Computed values

According to r2SCAN meta-GGA, a dilute Ag impurity in hexagonal tantalum disilicide has an Ag solution enthalpy of 1.81 eV, an enthalpy of solution of Ag at saturation of 1.81 eV, a ΔV per Ag atom of 7.0 Å³ and a binding energy Eb of the Ag–vacancy pair of 0.04 eV.
At the HSE06+TS (on r2SCAN+rVV10's structures) level, Nb2NiSe4 (P-3m1) (scheme: MBD-FI, parts: layers) shows a HSE06 exfoliation energy E_exf with TS dispersion correction of 40.1 meV/Å^2.
At the r2SCAN meta-GGA level, Hg2CdSeS2 (Cmc2_1, orthorhombic) shows a theoretical direct band gap of 0.27 eV.
At the r2SCAN meta-GGA level, the yttrium iron silicide YFeSi (P4/nmm, tetragonal) shows a compression modulus of 95 GPa.
At the r2SCAN meta-GGA level, ditungsten pentoxide (W2O5) (Cmmm, orthorhombic) shows a compression modulus of 250 GPa.
According to r2SCAN meta-GGA, the Zr-Rh-Cu compound ZrRh2Cu (P4/mmm, tetragonal) has a density of 10.14 g/cm^3, an energy relative to competing phases of -31 meV atom⁻¹, an E_coh per atom of 5.75 eV/atom and a D(EF) of 0.71 per eV per atom.
According to HSE06 hybrid DFT, the calcium thulium selenide CaTm2Se4 (P2/m, monoclinic) (remark: 4f moments left out) has a total magnetic moment per atom of 0.00 μB per atom.
At the r2SCAN meta-GGA level, a (11-2)-oriented surface of holmium aluminum silicide Ho2Al3Si2 (C2/m, monoclinic) shows a work function of 3.87 eV.
According to r2SCAN+rVV10, Sr3BiBr3 (Pm-3m) has a cell volume per atom of 38.0 Å^3/atom.
According to r2SCAN meta-GGA, a (102)-oriented surface of Pd-Ag compound Pd2Ag (I4/mmm, tetragonal) has a work function of 4.89 eV.
At the r2SCAN+U level, Ca16Cr15AsO48 (P-1, triclinic) shows a density of 4.48 g/cm^3 and an energy relative to competing phases of 51 meV atom⁻¹.
At the the study of a defect (r2SCAN+rVV10, against HSE06's band edges) level, the Mn_i defect in InAsSe3 (Cmc2_1, orthorhombic) shows a formation energy of the interstitial with the Fermi level at midgap, referenced to the pure element of -0.73 eV.